Simulation summary

the aqueous cleavage of the Si-Cl bond of SiH(SiH3)2-Cl (a cluster model of silicon after a halogen's etch) by OH⁻, 3 further explicit waters, etchant at 1 mol/L, direct path with no adduct / DLPNO-CCSD(T)/CBS//B3LYP-D4 plus ωB97M-V/SMD solvation (remark: this method missed its lab check; rough, as its top isn't a saddle) / Gibbs free energy barrier at 25 °C (largest rise from the reactants or any preceding minimum) 43.8 kJ mol⁻¹ / log10 of the per-bond transition state theory rate in s⁻¹ at 25 °C in 1 M etchant 5.1
the aqueous cleavage of the Si-Si bond of Si(OSiH3)(SiH3)2-SiH3 (a cluster model of silicon under its native oxide) by OH⁻, 3 further explicit waters, etchant at 1 mol/L, associative path / ωB97M-V/SMD//B3LYP-D4 (remark: this method missed its lab check; rough, as its top isn't a saddle) / Gibbs free energy barrier at 25 °C (largest rise from the reactants or any preceding minimum) 34.9 kJ mol⁻¹ / log10 of the per-bond transition state theory rate in s⁻¹ at 25 °C in 1 M etchant 6.7
nucleophilic cleavage by F⁻ of the Si–N bond in the Si(NH<sub>2</sub>)F<sub>2</sub>-NHSiH<sub>3</sub> cluster model of Si3N4 in aqueous media, 1 M etchant, 3 more waters treated explicitly, associative channel / ωB97M-V/C-PCM//B3LYP-D4 (remark: this method missed its lab check; ωB97M-V's Si-N barriers are far below those from measured etch rates) / effective activation Gibbs energy at 25 °C (maximum rise above the lowest preceding minimum, reactants and off-path minima included) 60.9 kJ mol⁻¹ / log10 of the per-bond transition state theory rate in s⁻¹ at 25 °C in 1 M etchant 2.1
SiH(SiH<sub>3</sub>)<sub>2</sub>-SiH<sub>3</sub> + ClO⁻ reaction in water (Si–Si bond oxidation, silicon cluster model), oxidation by a one-step mechanism, 1 mol dm⁻³ etchant, 3 explicit water molecules added / ωB97M-V/C-PCM//B3LYP-D4 (remark: this method missed its lab check) / Gibbs free energy barrier at 25 °C (largest rise from the reactants or any preceding minimum) 57.0 kJ mol⁻¹ / log10 of the per-bond transition state theory rate in s⁻¹ at 25 °C in 1 M etchant 2.8
aqueous Ge-O scission with the HF/H<sub>3</sub>O⁺ pair as the etchant (Ge(OH)<sub>3</sub>-OGeH<sub>3</sub> cluster for GeO<sub>2</sub>), 3 further explicit waters, etchant at 1 mol/L, its parts already together, a second alternative to the lowest path found, associative path / ωB97M-V/C-PCM//B3LYP-D4 (remark: this method missed its lab check) / Gibbs free energy barrier at 25 °C (largest rise from the reactants or any preceding minimum) 46.9 kJ mol⁻¹
Si nitride Si-N bond cleavage by HF<sub>2</sub>⁻ (Si(NH<sub>2</sub>)(OH)<sub>2</sub>-N(SiH<sub>3</sub>)<sub>2</sub> cluster, aqueous phase), 1 M etchant, 3 more waters treated explicitly, associative channel / ωB97M-V/SMD//B3LYP-D4 (remark: this method missed its lab check; probably overstates the barrier, as another protonated group would leave first; ωB97M-V's Si-N barriers are far below those from measured etch rates) / Gibbs free energy barrier at 25 °C (largest rise from the reactants or any preceding minimum) 61.9 kJ mol⁻¹ / log10 of the per-bond transition state theory rate in s⁻¹ at 25 °C in 1 M etchant 2.0
cleavage of the Ga–Sb bond by aqueous OH⁻ in the Ga(OH)<sub>2</sub>(H<sub>2</sub>O)-SbH<sub>2</sub> cluster model of GaSb, 3 additional explicit water molecules, 1 M etchant, hydrolysis / ωB97M-V/C-PCM//B3LYP-D4 (remark: this method missed its lab check; the metal has fewer neighbors than in many solids, so may react far more easily than its film; the metal may hold too few waters; ωB97M-V's barriers on metals are below measured ones) / Gibbs free energy barrier at 25 °C (largest rise from the reactants or any preceding minimum) 74.9 kJ mol⁻¹ / log10 of the per-bond transition state theory rate in s⁻¹ at 25 °C in 1 M etchant -0.3
H<sub>3</sub>PO<sub>4</sub>-induced scission of the Si–O linkage of Si(OH)<sub>3</sub>-OH in the aqueous phase, associative alternative to the lowest reaction path identified, at 1 M etchant with 3 more explicit waters / ωB97M-V/C-PCM//B3LYP-D4 (remark: this method missed its lab check) / Gibbs free energy barrier at 25 °C (largest rise from the reactants or any preceding minimum) 61.9 kJ mol⁻¹
Si nitride Si-N bond cleavage by H<sub>2</sub>F<sub>3</sub>⁻ (SiF<sub>3</sub>-NHSiH<sub>3</sub> cluster, aqueous phase), associative alternative to the lowest reaction path identified, at 1 M etchant with 3 more explicit waters / ωB97M-V/C-PCM//B3LYP-D4 (remark: this method missed its lab check; ωB97M-V's Si-N barriers are far below those from measured etch rates) / Gibbs free energy barrier at 25 °C (largest rise from the reactants or any preceding minimum) 36.9 kJ mol⁻¹
cleavage of the Ge–Si bond by aqueous HF<sub>2</sub>⁻ in the GeH<sub>3</sub>-SiH<sub>3</sub> cluster model of SiGe, 3 additional explicit water molecules, 1 M etchant, direct pathway without adduct formation / ωB97M-V/SMD//B3LYP-D4 (remark: this method missed its lab check; ωB97M-V's barriers for Ge and SiGe are far above those from measured etch rates) / Gibbs free energy barrier at 25 °C (largest rise from the reactants or any preceding minimum) 161.9 kJ mol⁻¹ / log10 of the per-bond transition state theory rate in s⁻¹ at 25 °C in 1 M etchant -15.6 / per-bond log_10(k<sub>TST</sub>/L mol⁻¹ s⁻¹) at 25 °C in the dilute limit -15.6
hydrolytic B-O cleavage of B(OH)<sub>2</sub>-OSi(OH)<sub>3</sub> (a cluster representing borosilicate glass) by aqueous acid (H<sub>3</sub>O⁺), no further explicit waters, etchant at 1 mol/L, associative path / PBE0-D3(BJ)/SMD//B3LYP-D4 (remark: this method missed its lab check; with so few waters the separated reactants lie too high, so the etchant seems too reactive) / Gibbs free energy barrier at 25 °C (largest rise from the reactants or any preceding minimum) 87.2 kJ mol⁻¹ / log10 of the per-bond transition state theory rate in s⁻¹ at 25 °C in 1 M etchant -2.5
aqueous cleavage of the Si-F bond of Si(OSiH3)3-F (a cluster model of fluorinated SiO2) by water (helped by F⁻), 1 M etchant, 3 more waters treated explicitly, associative channel / PBE0-D3(BJ)/SMD//B3LYP-D4 (remark: this method missed its lab check) / effective activation Gibbs energy at 25 °C (maximum rise above the lowest preceding minimum, reactants and off-path minima included) 57.7 kJ mol⁻¹ / log10 of the per-bond transition state theory rate in s⁻¹ at 25 °C in 1 M etchant 2.7
aqueous cleavage of the Si-O bond of Si(OSiH3)(OH)2-OSiH3 (a cluster model of SiO2) by water (helped by NH4⁺), 1 M etchant, 3 more waters treated explicitly, associative channel / LC-ωPBE-D3(BJ)/SMD//B3LYP-D4 (remark: this method missed its lab check) / Gibbs free energy barrier at 25 °C (largest rise from the reactants or any preceding minimum) 91.3 kJ mol⁻¹ / log10 of the per-bond transition state theory rate in s⁻¹ at 25 °C in 1 M etchant -3.2
aqueous SiH<sub>3</sub>-NHSiH<sub>3</sub> + H<sub>3</sub>O⁺ reaction (acid hydrolysis of the Si–N bond, cluster model of hydrogen-rich nitride or polysilazane), associative alternative to the lowest reaction path identified, at 1 M etchant with 3 more explicit waters / ωB97M-V/SMD//B3LYP-D4 (remark: this method missed its lab check; rough, as a constrained structure stands in for a saddle; ωB97M-V's Si-N barriers are far below those from measured etch rates) / Gibbs free energy barrier at 25 °C (largest rise from the reactants or any preceding minimum) 38.9 kJ mol⁻¹
breaking of the germanium–silicon bond of Ge(OSiH<sub>3</sub>)(SiH<sub>3</sub>)<sub>2</sub>-SiH<sub>3</sub>, a cluster mimicking SiGe covered by its native oxide, by the HF<sub>2</sub>⁻ ion in water, 1 M etchant, 3 more waters treated explicitly, associative channel / LC-ωPBE-D3(BJ)/SMD//B3LYP-D4 (remark: this method missed its lab check; ωB97M-V's barriers for Ge and SiGe are far above those from measured etch rates) / Gibbs free energy barrier at 25 °C (largest rise from the reactants or any preceding minimum) 165.6 kJ mol⁻¹ / log10 of the per-bond transition state theory rate in s⁻¹ at 25 °C in 1 M etchant -16.2
cleavage of the Ga–As bond by aqueous OH⁻ in the Ga(OH)<sub>2</sub>(H<sub>2</sub>O)-AsH<sub>2</sub> cluster model of GaAs, 1 further explicit water, etchant at 1 mol/L, an alternative to the lowest path found, hydrolysis / LC-ωPBE-D3(BJ)/SMD//B3LYP-D4 (remark: this method missed its lab check; the metal has fewer neighbors than in many solids, so may react far more easily than its film; the metal may hold too few waters; with so few waters the separated reactants lie too high, so the etchant seems too reactive; ωB97M-V's barriers on metals are below measured ones) / Gibbs free energy barrier at 25 °C (largest rise from the reactants or any preceding minimum) 107.9 kJ mol⁻¹
the aqueous cleavage of the Si-Ge bond of SiH2(OH)-Ge(SiH3)3 (a cluster model of SiGe) by water, 3 further explicit waters, in pure water, an alternative to the lowest path found, direct path with no adduct / ωB97M-V/SMD//B3LYP-D4 (remark: this method missed its lab check; ωB97M-V's barriers for Ge and SiGe are far above those from measured etch rates) / Gibbs free energy barrier at 25 °C (largest rise from the reactants or any preceding minimum) 63.1 kJ mol⁻¹
the aqueous cleavage of the B-N bond of B(OH)2-NHSiH3 (a cluster model of SiBN) by HF2⁻, 3 further explicit waters, etchant at 1 mol/L, associative path / DLPNO-CCSD(T)/CBS//B3LYP-D4 plus ωB97M-V/SMD solvation (remark: this method missed its lab check) / Gibbs free energy barrier at 25 °C (largest rise from the reactants or any preceding minimum) 72.9 kJ mol⁻¹ / log10 of the per-bond transition state theory rate in s⁻¹ at 25 °C in 1 M etchant 0.0
aqueous oxidation of the Si-Si bond of SiH-Si under the dimer of a nine-atom cage cut from Si(100) and capped with H (a cluster model of silicon) by HO2⁻, 3 additional explicit water molecules, 1 M etchant, stepwise oxidation, alternative to the lowest pathway found / ωB97M-V/C-PCM//B3LYP-D4 (remark: this method missed its lab check) / Gibbs free energy barrier at 25 °C (largest rise from the reactants or any preceding minimum) 42.0 kJ mol⁻¹
oxidation by aqueous ClO⁻ of the Si–H bond in silicon modeled as a SiH(SiH<sub>3</sub>)<sub>2</sub>–H cluster, etchant conc. 1 M, 3 added explicit waters, alternate to the lowest path located, single-step oxidation mechanism / ωB97M-V/C-PCM//B3LYP-D4 (remark: this method missed its lab check) / Gibbs free energy barrier at 25 °C (largest rise from the reactants or any preceding minimum) 94.1 kJ mol⁻¹
the aqueous cleavage of the Ge-O bond of GeH3-OH by HF2⁻, 3 further explicit waters, etchant at 1 mol/L, associative path / ωB97M-V/SMD//B3LYP-D4 (remark: this method missed its lab check; rough, as its top isn't a saddle) / Gibbs free energy barrier at 25 °C (largest rise from the reactants or any preceding minimum) 55.9 kJ mol⁻¹ / log10 of the per-bond transition state theory rate in s⁻¹ at 25 °C in 1 M etchant 3.0 / per-bond log_10(k<sub>TST</sub>/L mol⁻¹ s⁻¹) at 25 °C in the dilute limit 3.0
the aqueous cleavage of the Si-Si bond of Si(OH)3-SiH3 (a cluster model of silicon) by F⁻, 1 further explicit water, etchant at 1 mol/L, associative path / PBE0-D3(BJ)/SMD//B3LYP-D4 (remark: this method missed its lab check; with so few waters the separated reactants lie too high, so the etchant seems too reactive) / Gibbs free energy barrier at 25 °C (largest rise from the reactants or any preceding minimum) 27.8 kJ mol⁻¹ / log10 of the per-bond transition state theory rate in s⁻¹ at 25 °C in 1 M etchant 7.9
the aqueous oxidation of the Si-Si bond of Si(OH)-Si at a corner of a ten-atom cage cut from silicon and capped with H, as on a (111) face (a cluster model of silicon) by H2O2, 3 further explicit waters, etchant at 1 mol/L, multistep oxidation / ωB97M-V/SMD//B3LYP-D4 (remark: this method missed its lab check) / Gibbs free energy barrier at 25 °C (largest rise from the reactants or any preceding minimum) 92.4 kJ mol⁻¹ / log10 of the per-bond transition state theory rate in s⁻¹ at 25 °C in 1 M etchant -3.4 / per-bond log_10(k<sub>TST</sub>/L mol⁻¹ s⁻¹) at 25 °C in the dilute limit -3.4
Si–O bond cleavage by HCl in the low-k organosilicate cluster model Si(OSiH<sub>3</sub>)<sub>2</sub>(CH<sub>3</sub>)-OSiH<sub>3</sub> in aqueous solution, associative mechanism, not the lowest pathway located, 3 additional explicit waters, preformed etchant complex at 1 mol/L / r2SCAN-D4/SMD//B3LYP-D4 (remark: this method missed its lab check) / Gibbs free energy barrier at 25 °C (largest rise from the reactants or any preceding minimum) 101.5 kJ mol⁻¹